[one-shot HSE06 on r2SCAN+rVV10 orbitals and geometries] isolated slab with 5 metal-atom layers built from bulk ferroelectric Pca21 HfO2 in the (111) orientation, polar c axis, coverage of 3 H2O per 45 Å² on each face (remark: not checked against measurements; sensitive to the arrangement of H; the k-mesh can miss a band edge): ionization potential of the positively poled surface = 5.68 eV, ionization energy of the negative polar surface = 7.77 eV, depth of the conduction band minimum below the vacuum level of the positive polar face = 0.91 eV, electron affinity χ of the negatively poled surface = 3.01 eV, calculated band gap Eg (counting any surface states) = 4.76 eV
[one-shot HSE06 on r2SCAN+rVV10 orbitals and geometries] isolated slab with 6 metal-atom layers built from bulk ferroelectric Pca21 Hf0.5Zr0.5O2 in the (100) orientation, pristine surfaces, 2×1 lateral cell, c-axis polarization, Hf and Zr occupying alternate cation planes (remark: this method missed its lab check; the k-mesh can miss a band edge): ionisation energy I from bulk Ev at the surface with positive bound charge = 8.53 eV, ionisation energy from the bulk band edge (polarisation's negative face) = 9.26 eV
[r2SCAN+rVV10] m-ZrO2 (010) slab in vacuum (P21/c, 6 cation layers), 1 O replaced by NH on each surface per 27 Å² cell (remark: not checked against measurements; sensitive to the arrangement of H; the k-mesh can miss a band edge): energy from the valence band maximum to the vacuum level (average of both surfaces) = 6.38 eV, electron affinity averaged over both surfaces = 3.03 eV, calculated band gap Eg (counting any surface states) = 3.35 eV